Simulation summary

aqueous OH⁻ etching of the Si-O bond of Si(CH3)2-O in the ring cluster Si(CH3)2O(SiH2O) (model of a low-k organosilicate dielectric), with 3 extra water molecules treated explicitly, 1 mol L⁻¹ etchant, direct pathway involving no adduct; LC-ωPBE-D3(BJ)/SMD//B3LYP-D4 (remark: this method missed its lab check); free energy of the pre-reaction complex with respect to the isolated reactants at 25 °C: 36.6 kJ mol⁻¹; free-energy level of the transition state relative to the separated reactants, Si-O bond making with Si-O scission and H transfer, 25 °C: 42.1 kJ mol⁻¹; product-complex free energy at 25 °C, referenced to the free reactants: -93.8 kJ mol⁻¹
aqueous oxidation of the Ge-Ge bond of Ge(OH)2-Ge on an edge of a ten-atom cage cut from germanium and capped with H, as on a (100) face (a cluster model of germanium) by H2O2, oxidation in a single elementary step, 1 molar etchant, 3 more waters included explicitly; ωB97M-V/SMD//B3LYP-D4 (remark: this method missed its lab check); free energy of the pre-reaction complex with respect to the isolated reactants at 25 °C: 12.4 kJ mol⁻¹; ΔG‡ relative to separated reactants for 2 Ge-O bonds forming, Ge-Ge bond breaking and O-O bond breaking, 25 °C: 131.0 kJ mol⁻¹; product-complex free energy at 25 °C, referenced to the free reactants: -355.2 kJ mol⁻¹
rupture of the Si–N linkage of Si(NHSiH3)(OH)2-NHSiH3, a molecular model of silicon nitride, by HF together with H3PO4 in aqueous medium, microsolvated by 3 additional H2O, c(preassociated etchant) = 1 mol/L, associative path; PBE0-D3(BJ)/SMD//B3LYP-D4 (remark: this method missed its lab check); free energy of the pre-reaction complex with respect to the isolated reactants at 25 °C: 5.3 kJ mol⁻¹; Gibbs free energy difference ΔG at 25 °C of transition state 1 (Si-F formation accompanied by H transfer) with respect to the sum of the isolated reactants: 37.7 kJ mol⁻¹; G(adduct intermediate) − G(separated reactants) at 25 °C: -5.0 kJ mol⁻¹; Gibbs energy at 25 °C of the second transition state, where the silicon–nitrogen bond breaks, referenced to infinitely separated reactants: 4.2 kJ mol⁻¹; product-complex free energy at 25 °C, referenced to the free reactants: -56.1 kJ mol⁻¹
aqueous-phase reaction of H3PO4, aided by H3O⁺, with the silicon nitride model compound Si(NH2)3-N(SiH3)2 to break the Si–N bond, microsolvated by 3 additional H2O, c(preassociated etchant) = 1 mol/L, associative path; ωB97M-V/C-PCM//B3LYP-D4 (remark: this method missed its lab check); free energy of the pre-reaction complex with respect to the isolated reactants at 25 °C: -22.0 kJ mol⁻¹; G(TS1) − G(separated reactants) for Si–O formation at 25 °C: -2.5 kJ mol⁻¹; free energy of intermediate 1 (adduct) at 25 °C with respect to the separated reactants: -85.1 kJ mol⁻¹; free energy of intermediate 2 (an adduct) with respect to the isolated reactants at 25 °C: -56.1 kJ mol⁻¹; free energy of the Si–O bond-forming transition state TS3 relative to the isolated reactants at 25 °C: -51.1 kJ mol⁻¹; ΔG(INT3, adduct) vs. separated reactants at 25 °C: -89.0 kJ mol⁻¹
the aqueous cleavage of the Ti-N bond of Ti(OH)3-NH2 (a cluster model of the oxidised surface of a nitride of Ti) by H3PO4, 3 further explicit waters, etchant at 1 mol/L, a path on which the metal first binds the new group; ωB97M-V/C-PCM//B3LYP-D4 (remark: this method missed its lab check; includes the metal's uptake of water; the metal may hold too few waters); free energy of the pre-reaction complex with respect to the isolated reactants at 25 °C: -44.8 kJ mol⁻¹; ΔG(INT) relative to isolated reactants (bond unbroken, new metal-bound group other than H₂O, T = 25 °C): -80.8 kJ mol⁻¹; ΔG_TS2 (Ti-N breaking + H transfer, T = 25 °C, relative to the free reactants): -30.7 kJ mol⁻¹; product-complex free energy at 25 °C, referenced to the free reactants: -77.1 kJ mol⁻¹
cleavage of the Si–Cl bond in the Si(SiH3)3–Cl cluster model of halogen-etched silicon by HF2⁻ in aqueous solution, etchant 1 mol dm⁻³, 1 additional explicit solvent water, associative mechanism; PBE0-D3(BJ)/SMD//B3LYP-D4 (remark: this method missed its lab check; with so few waters the separated reactants lie too high, so the etchant seems too reactive); free energy of the pre-reaction complex with respect to the isolated reactants at 25 °C: 23.8 kJ mol⁻¹; G(TS1) − G(separated reactants) for Si–F formation at 25 °C: 27.2 kJ mol⁻¹; G(adduct intermediate) − G(separated reactants) at 25 °C: 0.3 kJ mol⁻¹; product-complex free energy at 25 °C, referenced to the free reactants: -11.1 kJ mol⁻¹
F⁻-induced scission of the Si-Br bond of the halogen-etched Si model cluster Si(SiH3)3-Br in water, 1 M etchant, no further explicit water, direct path not via an adduct; LC-ωPBE-D3(BJ)/SMD//B3LYP-D4 (remark: this method missed its lab check; with so few waters the separated reactants lie too high, so the etchant seems too reactive); free energy of the pre-reaction complex with respect to the isolated reactants at 25 °C: 17.8 kJ mol⁻¹; product-complex free energy at 25 °C, referenced to the free reactants: -105.0 kJ mol⁻¹
wet-etch step in which aqueous OH⁻ breaks the Ta-O bond of the Ta2O5 cluster model TaO(OH)2-OTaO(OH)2, 3 extra explicit H2O, [etchant] = 1 M, hydrolysis pathway; PBE0-D3(BJ)/SMD//B3LYP-D4 (remark: this method missed its lab check; includes the metal's uptake of water; the metal may hold too few waters; forms with a further bridge, which can be much lower, were left out); free energy of the pre-reaction complex with respect to the isolated reactants at 25 °C: -111.9 kJ mol⁻¹; activation free energy ΔG‡ for breaking the Ta-O bond at 25 °C (referenced to infinitely separated reactants): -62.3 kJ mol⁻¹; product-complex free energy at 25 °C, referenced to the free reactants: -71.4 kJ mol⁻¹
aqueous-phase scission of the zinc–tellurium bond in Zn(OH)(H2O)2-TeH (a molecular model for ZnTe) by HCl, pathway with the new ligand coordinating to the metal first, 3 additional explicit waters, preformed etchant complex at 1 mol/L; PBE0-D3(BJ)/SMD//B3LYP-D4 (remark: this method missed its lab check; includes the metal's uptake of water; the metal may hold too few waters); free energy of the pre-reaction complex with respect to the isolated reactants at 25 °C: -61.9 kJ mol⁻¹; G(TS1) − G(separated reactants) for Zn–Cl formation at 25 °C: -41.7 kJ mol⁻¹; ΔG(INT) relative to isolated reactants (bond unbroken, new metal-bound group other than H₂O, T = 25 °C): -79.9 kJ mol⁻¹; product-complex free energy at 25 °C, referenced to the free reactants: -32.2 kJ mol⁻¹
cleavage of the Sc–N bond by aqueous F⁻ in the Sc(OH)F(H2O)-NHSc(OH)2(H2O) cluster model of ScN, 3 added explicit waters, c(etchant) = 1 mol/L, via initial addition of the new group to the metal; PBE0-D3(BJ)/SMD//B3LYP-D4 (remark: this method missed its lab check; includes the metal's uptake of water; the metal may hold too few waters; forms with a further bridge, which can be much lower, were left out); free energy of the pre-reaction complex with respect to the isolated reactants at 25 °C: -41.1 kJ mol⁻¹; G(TS1) − G(separated reactants) for Sc–F formation at 25 °C: -5.7 kJ mol⁻¹; ΔG(INT) relative to isolated reactants (bond unbroken, new metal-bound group other than H₂O, T = 25 °C): -68.2 kJ mol⁻¹; ΔG_TS2 (Sc-N breaking + H transfer, T = 25 °C, relative to the free reactants): -17.0 kJ mol⁻¹; product-complex free energy at 25 °C, referenced to the free reactants: -125.0 kJ mol⁻¹
Si–Si bond oxidation by H2O2 in water (Si(OH)3-Si(GeH3)3 cluster model of SiGe), extra explicit H2O: 3, etchant: 1 mol/L, reaction type: multistep oxidation; ωB97M-V/SMD//B3LYP-D4 (remark: this method missed its lab check); free energy of the pre-reaction complex with respect to the isolated reactants at 25 °C: 19.7 kJ mol⁻¹; G(adduct intermediate) − G(separated reactants) at 25 °C: 74.0 kJ mol⁻¹; ΔG(isolated reactants → TS2) at 25 °C (Si-O formation, Si-Si and O-O cleavage and 2 H transfers in TS2): 98.3 kJ mol⁻¹; product-complex free energy at 25 °C, referenced to the free reactants: -505.2 kJ mol⁻¹
aqueous cleavage of the Si-As bond of SiH2(OH)-AsH2 (a cluster model of arsenic-doped silicon) by HF with H3O⁺, microsolvated by 3 additional H2O, c(preassociated etchant) = 1 mol/L, associative path; ωB97M-V/C-PCM//B3LYP-D4 (remark: this method missed its lab check); free energy of the pre-reaction complex with respect to the isolated reactants at 25 °C: 23.6 kJ mol⁻¹; Gibbs free energy of the first transition state (Si-F bond formation and 3 H transfers) relative to the separated reactants at 25 °C: 60.1 kJ mol⁻¹; free energy of intermediate 1 (adduct) at 25 °C with respect to the separated reactants: 16.7 kJ mol⁻¹; Gibbs free energy change from the isolated reactants to the second transition state (hydrogen transfer) at 25 °C: 53.1 kJ mol⁻¹; free energy of intermediate 2 (an adduct) with respect to the isolated reactants at 25 °C: 29.7 kJ mol⁻¹; ΔG(INT3, adduct) vs. separated reactants at 25 °C: 43.7 kJ mol⁻¹
cleavage of the Si–Br bond in the Si(SiH3)3–Br cluster model of halogen-etched silicon by HF2⁻ in aqueous solution, etchant 1 mol dm⁻³, 1 additional explicit solvent water, associative mechanism; PBE0-D3(BJ)/SMD//B3LYP-D4 (remark: this method missed its lab check; with so few waters the separated reactants lie too high, so the etchant seems too reactive); free energy of the pre-reaction complex with respect to the isolated reactants at 25 °C: 36.3 kJ mol⁻¹; G(adduct intermediate) − G(separated reactants) at 25 °C: 0.3 kJ mol⁻¹; product-complex free energy at 25 °C, referenced to the free reactants: -21.6 kJ mol⁻¹
H3O⁺-assisted cleavage of the Ga–N bond by HF in water for the Ga(NH2)2(NH3)-NHGa(NH2)2(NH3) cluster model of GaN, pathway with the new ligand coordinating to the metal first, 3 additional explicit waters, preformed etchant complex at 1 mol/L; ωB97M-V/SMD//B3LYP-D4 (remark: this method missed its lab check; includes the metal's uptake of water; the metal may hold too few waters; forms with a further bridge, which can be much lower, were left out); free energy of the pre-reaction complex with respect to the isolated reactants at 25 °C: -315.7 kJ mol⁻¹; G(TS1) − G(separated reactants) for Ga–F formation at 25 °C: -289.5 kJ mol⁻¹; ΔG(INT) relative to isolated reactants (bond unbroken, new metal-bound group other than H₂O, T = 25 °C): -337.4 kJ mol⁻¹; Gibbs energy at 25 °C of the second transition state, where the gallium–nitrogen bond breaks, referenced to infinitely separated reactants: -270.4 kJ mol⁻¹; product-complex free energy at 25 °C, referenced to the free reactants: -347.8 kJ mol⁻¹
the aqueous oxidation of the Ge-Ge bond of Ge(GeH3)(OH)2-GeH3 (a cluster model of germanium) by H2SO5, 3 further explicit waters, etchant at 1 mol/L, its parts already together, multistep oxidation; r2SCAN-D4/SMD//B3LYP-D4 (remark: this method missed its lab check); free energy of the pre-reaction complex with respect to the isolated reactants at 25 °C: -2.3 kJ mol⁻¹; G(adduct intermediate) − G(separated reactants) at 25 °C: 15.8 kJ mol⁻¹; Gibbs energy of the second transition state relative to the separated reactants (2 Ge-O bonds form, Ge-Ge breaks, O-O breaks and 2 H transfers, 25 °C): 48.1 kJ/mol; product-complex free energy at 25 °C, referenced to the free reactants: -382.6 kJ mol⁻¹
the aqueous cleavage of the Si-O bond of Si(OH)F2-OH by two HF, 3 further explicit waters, etchant at 1 mol/L, its parts already together, associative path; r2SCAN-D4/SMD//B3LYP-D4 (remark: this method missed its lab check); free energy of the pre-reaction complex with respect to the isolated reactants at 25 °C: 11.1 kJ mol⁻¹; Gibbs free energy of the first transition state (Si-F bond formation and 2 H transfers) relative to the separated reactants at 25 °C: 30.6 kJ mol⁻¹; free energy of intermediate 1 (adduct) at 25 °C with respect to the separated reactants: 2.6 kJ mol⁻¹; free energy of intermediate 2 (an adduct) with respect to the isolated reactants at 25 °C: 6.2 kJ mol⁻¹; ΔG(TS3, Si–O cleavage) vs. separated reactants at 25 °C: 32.3 kJ mol⁻¹; product-complex free energy at 25 °C, referenced to the free reactants: -19.1 kJ mol⁻¹
H3O⁺-assisted cleavage of the Y–O bond by HF in water for the YF2(H2O)-OY(OH)2(H2O) cluster model of Y2O3, pathway with the new ligand coordinating to the metal first, 3 additional explicit waters, preformed etchant complex at 1 mol/L; r2SCAN-D4/SMD//B3LYP-D4 (remark: this method missed its lab check; includes the metal's uptake of water; the metal may hold too few waters; forms with a further bridge, which can be much lower, were left out); free energy of the pre-reaction complex with respect to the isolated reactants at 25 °C: -187.1 kJ mol⁻¹; G(TS1) − G(separated reactants) for Y–F formation at 25 °C: -166.5 kJ mol⁻¹; product-complex free energy at 25 °C, referenced to the free reactants: -189.2 kJ mol⁻¹
aqueous oxidation of the Si-H bond of Si-H at a corner of a ten-atom cage cut from silicon and capped with H, as on a (111) face (a cluster model of silicon) by H2O2 with HF, 3 additional explicit water molecules, 1 M preassociated etchant, single-step oxidation; ωB97M-V/C-PCM//B3LYP-D4 (remark: this method missed its lab check); free energy of the pre-reaction complex with respect to the isolated reactants at 25 °C: 29.8 kJ mol⁻¹; G(TS) − G(separated reactants) at 25 °C for the step that forms Si–O and H–O, breaks Si–H and O–O and transfers 4 H: 150.2 kJ mol⁻¹; product-complex free energy at 25 °C, referenced to the free reactants: -381.3 kJ mol⁻¹
Si(OH)3-OH(aq) hydrolysis via Si–O scission, no extra explicit H2O, [etchant] = 1 M, associative mechanism; LC-ωPBE-D3(BJ)/SMD//B3LYP-D4 (remark: this method missed its lab check); free energy of the pre-reaction complex with respect to the isolated reactants at 25 °C: 7.4 kJ mol⁻¹; G(TS1) − G(separated reactants) for Si–O formation at 25 °C: 109.0 kJ mol⁻¹; G(adduct intermediate) − G(separated reactants) at 25 °C: 104.0 kJ mol⁻¹; ΔG_TS2 (Si-O breaking + H transfer, T = 25 °C, relative to the free reactants): 138.9 kJ mol⁻¹; product-complex free energy at 25 °C, referenced to the free reactants: 8.6 kJ mol⁻¹
SiH2(OH)-SiH3 + ClO⁻ reaction in water (Si–Si bond oxidation, silicon cluster model), oxidation in a single elementary step, 1 molar etchant, 3 more waters included explicitly; ωB97M-V/SMD//B3LYP-D4 (remark: this method missed its lab check); free energy of the pre-reaction complex with respect to the isolated reactants at 25 °C: 19.9 kJ mol⁻¹; Gibbs energy of the transition state relative to the separated reactants (2 Si-O bonds form, Si-Si breaks and O-Cl breaks, 25 °C): 36.9 kJ/mol; product-complex free energy at 25 °C, referenced to the free reactants: -497.6 kJ mol⁻¹
Si-H bond of Si(SiH3)2(OH)-H, a cluster model of Si, cleaved in water by HF with H3O⁺, microsolvated by 3 additional H2O, c(preassociated etchant) = 1 mol/L, associative path; ωB97M-V/C-PCM//B3LYP-D4 (remark: this method missed its lab check); free energy of the pre-reaction complex with respect to the isolated reactants at 25 °C: 28.3 kJ mol⁻¹; Gibbs free energy of the first transition state (Si-F bond formation and 2 H transfers) relative to the separated reactants at 25 °C: 36.8 kJ mol⁻¹; G(adduct intermediate) − G(separated reactants) at 25 °C: 16.3 kJ mol⁻¹; Gibbs free energy of TS2 (Si–H cleavage and 2 H transfers) relative to the separated reactants at 25 °C: 70.2 kJ mol⁻¹; product-complex free energy at 25 °C, referenced to the free reactants: -70.6 kJ mol⁻¹
the aqueous cleavage of the Si-O bond of Si-OH at a corner of the cube Si8O12, whose other corners bear H (a cluster model of SiO2) by F⁻, 3 further explicit waters, etchant at 1 mol/L, associative path; PBE0-D3(BJ)/SMD//B3LYP-D4 (remark: this method missed its lab check); free energy of the pre-reaction complex with respect to the isolated reactants at 25 °C: 16.1 kJ mol⁻¹; G(TS1) − G(separated reactants) for Si–F formation at 25 °C: 52.3 kJ mol⁻¹; G(adduct intermediate) − G(separated reactants) at 25 °C: 32.3 kJ mol⁻¹; Gibbs energy at 25 °C of the second transition state, where the silicon–oxygen bond breaks, referenced to infinitely separated reactants: 112.4 kJ mol⁻¹; product-complex free energy at 25 °C, referenced to the free reactants: 92.4 kJ mol⁻¹
the aqueous cleavage of the Al-O bond of Al(OH)2(H2O)-OSi(OH)3 (a cluster model of a silicate of Al) by HF with H3O⁺, 3 further explicit waters, etchant at 1 mol/L, its parts already together, a path on which the metal first binds the new group; ωB97M-V/SMD//B3LYP-D4 (remark: this method missed its lab check; includes the metal's uptake of water; the metal may hold too few waters; forms with a further bridge, which can be much lower, were left out); free energy of the pre-reaction complex with respect to the isolated reactants at 25 °C: -66.5 kJ mol⁻¹; ΔG(TS3, Al–O cleavage) vs. separated reactants at 25 °C: -36.6 kJ mol⁻¹
wet-etch step in which aqueous OH⁻ breaks the Mo-O bond of the MoO3 cluster model MoO2(OH)-OMoO2OH, 2 extra explicit H2O, [etchant] = 1 M, hydrolysis pathway; ωB97M-V/C-PCM//B3LYP-D4 (remark: this method missed its lab check; includes the metal's uptake of water; the metal may hold too few waters; forms with a further bridge, which can be much lower, were left out); free energy of the pre-reaction complex with respect to the isolated reactants at 25 °C: -123.7 kJ mol⁻¹; activation free energy ΔG‡ for breaking the Mo-O bond at 25 °C (referenced to infinitely separated reactants): -109.0 kJ mol⁻¹; product-complex free energy at 25 °C, referenced to the free reactants: -112.8 kJ mol⁻¹
Si–C scission (cluster: Si(OH)3-CH3, model for: low-k SiCOH, etchant: aq. F⁻), with 2 extra explicit water molecules and 1 M etchant, via an associative route; PBE0-D3(BJ)/SMD//B3LYP-D4 (remark: this method missed its lab check); free energy of the pre-reaction complex with respect to the isolated reactants at 25 °C: -2.7 kJ mol⁻¹; G(TS1) − G(separated reactants) for Si–F formation at 25 °C: 50.3 kJ mol⁻¹; G(adduct intermediate) − G(separated reactants) at 25 °C: 35.4 kJ mol⁻¹; G(TS2) − ΣG(isolated reactants) for Si–C bond breaking with H transfer at 25 °C: 143.2 kJ mol⁻¹; product-complex free energy at 25 °C, referenced to the free reactants: -61.6 kJ mol⁻¹
wet-etch step in which aqueous HF2⁻ breaks the Ti-O bond of the TiO2 cluster model TiF3-OTi(OH)3, 3 added explicit waters, c(etchant) = 1 mol/L, via initial addition of the new group to the metal; LC-ωPBE-D3(BJ)/SMD//B3LYP-D4 (remark: this method missed its lab check; includes the metal's uptake of water; the metal may hold too few waters; forms with a further bridge, which can be much lower, were left out); free energy of the pre-reaction complex with respect to the isolated reactants at 25 °C: -32.6 kJ mol⁻¹; Gibbs free energy difference ΔG at 25 °C of transition state 1 (Ti-F formation accompanied by H transfer) with respect to the sum of the isolated reactants: -8.8 kJ mol⁻¹; Gibbs free energy at 25 °C of intermediate Int1 (after the metal binds a new ligand other than water, before bond cleavage) referenced to the infinitely separated reactants: -57.9 kJ mol⁻¹; Gibbs free energy ΔG at 25 °C of the second transition state, in which the Ti–F bond forms and hydrogen is transferred, referenced to infinitely separated reactants: -21.9 kJ mol⁻¹; Gibbs free energy of the second intermediate (bond intact, new non-water ligand on the metal) relative to the separated reactants at 25 °C: -82.6 kJ mol⁻¹
aqueous reaction of water with the InN model cluster In(NH2)2(NH3)-NHIn(NH2)2(NH3) that breaks the In–N bond, hydrolytic cleavage in neat water with 3 additional explicit waters; r2SCAN-D4/SMD//B3LYP-D4 (remark: this method missed its lab check; includes the metal's uptake of water; the metal may hold too few waters; forms with a further bridge, which can be much lower, were left out); free energy of the pre-reaction complex with respect to the isolated reactants at 25 °C: -211.8 kJ mol⁻¹; activation free energy ΔG‡ for breaking the In-N bond at 25 °C (referenced to infinitely separated reactants): -169.7 kJ mol⁻¹; product-complex free energy at 25 °C, referenced to the free reactants: -183.9 kJ mol⁻¹
cleavage of the Ge-H bond of GeH2(GeH3)-H (a cluster model of germanium) by OH⁻ with N(CH3)4⁺ in aqueous solution, direct mechanism with no adduct intermediate, 3 additional explicit waters, preformed etchant complex at 1 mol/L; ωB97M-V/SMD//B3LYP-D4 (remark: this method missed its lab check); free energy of the pre-reaction complex with respect to the isolated reactants at 25 °C: 24.5 kJ mol⁻¹; Gibbs energy with respect to the infinitely separated reactants of the intermediate with the bond cleaved and a new group attached to the centre at 25 °C: 109.1 kJ mol⁻¹; product-complex free energy at 25 °C, referenced to the free reactants: 14.6 kJ mol⁻¹
the aqueous cleavage of the Si-Sn bond of SiH2(OH)-SnH3 (a cluster model of SiGeSn) by F⁻, 3 further explicit waters, etchant at 1 mol/L, associative path; ωB97M-V/SMD//B3LYP-D4 (remark: this method missed its lab check); free energy of the pre-reaction complex with respect to the isolated reactants at 25 °C: 22.5 kJ mol⁻¹; free energy of intermediate 1 (adduct) at 25 °C with respect to the separated reactants: 27.7 kJ mol⁻¹; ΔG(separated reactants → Int2) at 25 °C, with the bond cleaved and a new substituent on the central atom: -14.0 kJ mol⁻¹; Gibbs free energy of TS3 (H transfer) relative to the separated reactants at 25 °C: 17.5 kJ mol⁻¹; product-complex free energy at 25 °C, referenced to the free reactants: -50.1 kJ mol⁻¹
oxidation of the Si–Ge bond in Si(GeH3)3-GeH3 (a cluster model of SiGe) by aqueous H2O2 in the presence of F⁻, nonconcerted oxidation, 3 additional explicit H₂O, 1 M preformed etchant complex; ωB97M-V/C-PCM//B3LYP-D4 (remark: this method missed its lab check); free energy of the pre-reaction complex with respect to the isolated reactants at 25 °C: 36.4 kJ mol⁻¹; Gibbs free energy of the first transition state (Si-O bond formation and 2 H transfers) relative to the separated reactants at 25 °C: 78.8 kJ mol⁻¹; G(adduct intermediate) − G(separated reactants) at 25 °C: 67.5 kJ mol⁻¹; ΔG(isolated reactants → TS2) at 25 °C (Ge-O formation, Si-Ge and O-O cleavage and H transfer in TS2): 103.3 kJ mol⁻¹; product-complex free energy at 25 °C, referenced to the free reactants: -368.0 kJ mol⁻¹
wet-etch step in which aqueous OH⁻ breaks the Si-Ge bond of the SiGe cluster model Si(GeH3)(OH)2-GeH3, with 4 extra explicit water molecules and 1 M etchant, via an associative route; LC-ωPBE-D3(BJ)/SMD//B3LYP-D4 (remark: this method missed its lab check); free energy of the pre-reaction complex with respect to the isolated reactants at 25 °C: -16.8 kJ mol⁻¹; G(TS1) − G(separated reactants) for Si–O formation at 25 °C: 44.4 kJ mol⁻¹; free energy of intermediate 1 (adduct) at 25 °C with respect to the separated reactants: 16.6 kJ mol⁻¹; ΔG(separated reactants → Int2) at 25 °C, with the bond cleaved and a new substituent on the central atom: -19.1 kJ mol⁻¹; Gibbs free energy of TS3 (H transfer) relative to the separated reactants at 25 °C: -14.0 kJ mol⁻¹; product-complex free energy at 25 °C, referenced to the free reactants: -100.1 kJ mol⁻¹
aqueous cleavage of the Si-Si bond of SiH2-Si on an edge of a ten-atom silicon cage capped with H, as on a (100) face (a cluster model of silicon), by F⁻ with NH4⁺, microsolvated by 3 additional H2O, c(preassociated etchant) = 1 mol/L, associative path; ωB97M-V/SMD//B3LYP-D4 (remark: this method missed its lab check); free energy of the pre-reaction complex with respect to the isolated reactants at 25 °C: 27.6 kJ mol⁻¹; G(TS1) − G(separated reactants) for Si–F formation at 25 °C: 54.6 kJ mol⁻¹; free energy of intermediate 1 (adduct) at 25 °C with respect to the separated reactants: 49.1 kJ mol⁻¹; ΔG(TS2, Si–Si cleavage) vs. separated reactants at 25 °C: 87.6 kJ mol⁻¹; ΔG(separated reactants → Int2) at 25 °C, with the bond cleaved and a new substituent on the central atom: 70.2 kJ mol⁻¹; relative Gibbs energy of TS3 at 25 °C (Si-O bond formation and H transfer, separated reactants = 0): 96.6 kJ mol⁻¹